Task: estimate the PET-OMat-S (machine-learned potential) result for orthorhombic CoAl2 (space group Cmcm, #63).
Answer: G_VRH 66.77 GPa, aggregate Young's modulus Y (VRH) 171.9 GPa, Poisson's ratio (Voigt–Reuss–Hill average) 0.287, longitudinal wave velocity of the polycrystalline aggregate 6.820 km/s, transverse sound velocity v_t of the polycrystalline aggregate 3.726 km/s and elastic Debye temperature θ_D 526.2 K

Q: What does SevenNet-l3i5 (machine-learned potential) give for rhombohedral Ti6NbMoC4 (space group R3m, #160)?
A: The atomic volume is 13 A^3/atom.

Q: What does r2SCAN+D3(BJ) give for W3SnS6Se2 (space group P3m1)?
A: The crystallographic density D_x is 7.194 g/cm3, the mean nearest-neighbour distance is 2.469 Å, the lattice constant a is 3.300 Å, the unit-cell edge length c is 24.97 Å and the mean bond length between the W site and its 6 nearest neighbours is 2.466 Å.

Task: estimate the r2SCAN result for Au3Cu (space group Pm-3m).
Answer: room-temperature resistivity 5 uOhm cm
In experiments on Au3Cu (Pm-3m), the resistivity is 3.7 μΩ cm (ordered L1_2, 298 K, phonon part only, residual resistivity subtracted).

Q: What does HSE06 give for monoclinic Mg4SSe2Te (space group C2/m, #12) (remark: doubtful)?
A: The m_e* is 0.28 m_e.

Q: What does HISS+SOC give for cubic BaCa (space group Fd-3m, #227) (fixed BaSr cell)?
A: The calculated bandgap energy is 0.0 eV.

Q: What does BEEF-vdW give for monoclinic Ca2Pt2Ga (space group C2/m, #12)?
A: The atomic volume is 22 A^3/atom.

Q: What does HSE06 give for monoclinic PdPt5 (space group C2/m, #12)?
A: The D(E) averaged from about 0.2 eV below to about 0.2 eV above E_F is 1.292 states/eV per atom.

Q: What does r2SCAN give for orthorhombic Mg2La3ScZr2O2 (space group Fmmm, #69)?
A: The ΔH_f is -1.2 eV/atom.

Q: What does r2SCAN+SOC give for rock-salt HfN (space group Fm-3m) (-0.8% uniaxial strain along [111])?
A: The ρλ perpendicular to the c-axis is 6.757 10⁻¹⁶ Ω m², the ρ_0 × λ (∥ c) is 6.880 10⁻¹⁶ Ω m², the strain energy per atom is 0.706 meV/atom and the uniaxial tensile stress (negative in compression) is -2.517 GPa.

Task: estimate the r2SCAN result for tetragonal GaAl2N3 (space group P4/nmm, #129) (under biaxial strain of -1.2% in the (110) plane).
Answer: ε_zz (z normal to the (110) plane) 1.060 %

Q: What does r2SCAN+D4 give for orthorhombic Ca2CdTe2S (space group Immm, #71)?
A: The calculated smallest valence-to-conduction band gap at the same k-point is 1.982 eV.

Task: estimate the r2SCAN+rVV10 result for rhombohedral NaYIn2Br6 (space group R3, #146).
Answer: m_e* 0.96 m_e

Q: What does r2SCAN give for trigonal BePb2SSe2 (space group P-3m1, #164)?
A: The crystallographic density D_x is 7.299 g/cm3, the mean nearest-neighbour distance is 2.770 Å, the lattice constant a is 3.963 Å, the unit-cell edge length c is 10.26 Å and the mean bond length between the Be site and its 6 nearest neighbours is 2.613 Å.

Q: What does HSE12s give for tetragonal indium phosphate (space group I4_1/amd, #141)?
A: The calculated smallest valence-to-conduction band gap at the same k-point is 5.532 eV.

Q: What does HSEsol give for Ca2IrNi (space group R3m)?
A: The D(E) averaged from about 0.2 eV below to about 0.2 eV above E_F is 0.510 states/eV per atom, the spin polarization around the Fermi energy is -25.03 % and the highest spin magnetic moment among all atomic sites is 0.147 Bohr magnetons.